First-principles data

[HSE06] monoclinic CaMnGe₂O₇ in C2, no. 5, neutral O vacancy (site 2 of 4), 33-atom cell, chemical potentials of the pure elements: formation energy = 2.65 eV
[SOGGA] tetragonal MgMn₂Rh₃ in P4/mmm, no. 123, neutral antisite Rh on the Mn sublattice, 24-atom cell, chemical potentials of the pure elements (remark: doubtful: it includes the strain energy of another functional's geometry): formation energy = 0.99 eV
[MS0] cubic CaY₆Se₈ in Fm3̄m, no. 225, neutral Se vacancy (6-fold site), 60-atom cell, chemical potentials of the pure elements (remark: doubtful: it includes the strain energy of another functional's geometry): formation energy = 3.74 eV
[r2SCAN] Ba2Mg4Sn3Bi in P-4m2, neutral Mg vacancy (site 2 of 3), 30-atom cell, from the pure elements: formation energy = 1.90 eV
[LAK] CdSn3Se4 in R-3m, neutral Cd-on-Sn antisite (site 2 of 2), 32-atom cell, from the pure elements (remark: doubtful: it includes the strain energy of another functional's geometry): formation energy = -0.83 eV
[HSE06] hexagonal ScPt₂Zn₃ in P6/mmm, no. 191, neutral antisite Zn on the Pt sublattice, 36-atom cell, chemical potentials of the pure elements (remark: doubtful: it includes the strain energy of another functional's geometry): formation energy = 1.08 eV
[PET-OMat-S (machine-learned potential)] BaPd4BiP2 in P4/mmm, neutral P vacancy, 32-atom cell, from the pure elements: formation energy = 1.53 eV
[MACE-MPA-0 (machine-learned potential)] tetragonal TbFe₄Al₈ in I4/mmm, no. 139, neutral H interstitial, 26-atom cell, chemical potentials of the pure elements: formation energy = -0.05 eV
[PET-OMat-S (machine-learned potential)] trigonal Sr₃Cu₂Fe₂As₄ in P3̄m1, no. 164, neutral antisite As on the Fe sublattice, 33-atom cell, chemical potentials of the pure elements: formation energy = 0.28 eV
[r2SCAN] tetragonal SrAuZn₃ in I4mm, no. 107, neutral B interstitial, 25-atom cell, chemical potentials of the pure elements: formation energy = 1.53 eV
[r2SCAN] orthorhombic La₃Cu₄P₄ in Immm, no. 71, neutral O interstitial, 33-atom cell, chemical potentials of the pure elements: formation energy = -4.14 eV
[PBEsol] monoclinic SrZnBiSb in C2/m, no. 12, neutral antisite Sb on the Bi sublattice, 32-atom cell, chemical potentials of the pure elements: formation energy = -0.11 eV
[MS1] Ir4Ni5 in I4/mmm, neutral Ir vacancy, 27-atom cell, Ni-rich (remark: doubtful: it includes the strain energy of another functional's geometry): formation energy = 2.30 eV
[PET-MAD-S 1.6 (machine-learned potential)] tetragonal LaCu₂GaGe in I4mm, no. 107, neutral Cu vacancy, 25-atom cell, chemical potentials of the pure elements: formation energy = 0.88 eV
[SOGGA] LiSrP in P63/mmc, neutral Sr vacancy, 24-atom cell, from the pure elements: formation energy = 4.13 eV
[LDA] orthorhombic Hg₄Se₃Te in Pmn2₁, no. 31, neutral antisite Se on the Te sublattice, 32-atom cell, chemical potentials of the pure elements: formation energy = -0.23 eV
[HSE06] monoclinic Hf₃Zr₂CN₄ in C2/m, no. 12, neutral antisite C on the N sublattice (next to 6 Hf), 30-atom cell, chemical potentials of the pure elements (remark: doubtful: it includes the strain energy of another functional's geometry): formation energy = 0.93 eV
[PBEsol] tetragonal Ir₂CoAl₃ in P4/mmm, no. 123, neutral antisite Co on the Ir sublattice, 24-atom cell, chemical potentials of the pure elements: formation energy = 0.76 eV
[MACE-MPA-0 (machine-learned potential)] tetragonal MgTi₂FeIr₂Ga₂ in P4̄m2, no. 115, neutral antisite Ti on the Ir sublattice (8-fold site), 32-atom cell, chemical potentials of the pure elements: formation energy = 2.08 eV
[PET-MAD-S 1.6 (machine-learned potential)] cubic MgRh₃B in Pm3̄m, no. 221, neutral antisite B on the Rh sublattice, 35-atom cell, chemical potentials of the pure elements: formation energy = 0.70 eV
[PBEsol] orthorhombic PbCd₃SeTe₃ in Pmm2, no. 25, neutral antisite Se on the Te sublattice (next to 3 Cd and 1 Pb), 32-atom cell, chemical potentials of the pure elements: formation energy = -0.36 eV
[PBEsol] monoclinic In₅AsSb₄ in Cm, no. 8, neutral antisite In on the Sb sublattice (site 2 of 4), 30-atom cell, chemical potentials of the pure elements (remark: doubtful): formation energy = 1.30 eV
[rev-vdW-DF2] tetragonal La₂Pd₃CuAl₄ in P4̄m2, no. 115, neutral antisite Cu on the Pd sublattice (5-fold site), 30-atom cell, chemical potentials of the pure elements (remark: doubtful: it includes the strain energy of another functional's geometry): formation energy = 1.19 eV
[PBEsol] cubic ScPdAuZn in F4̄3m, no. 216, neutral antisite Pd on the Zn sublattice, 32-atom cell, chemical potentials of the pure elements: formation energy = -0.08 eV